First-principles data

| Crystal | Case | Functional | Remark | Length of the As–In bond [angstrom] | Minimum substrate–adsorbate bond length d(As–O) [angstrom] | Longest surface–adsorbate As–O bond [angstrom] |
|---|---|---|---|---|---|---|
| clean In₀.₅Ga₀.₅As(110) surface | surface As atom (bonded to In, and to 2 O of the adsorbate; 0.5 Å above the adsorbate-free surface's top heavy atom) beside reacted O3 (split into O2 (on As and Ga) and O (on As and Ga)), 0.69 nm⁻² coverage | r²SCAN+rVV10 | the alloy is an ordered stand-in; other products may be lower | 2.67 | 1.79 | 1.85 |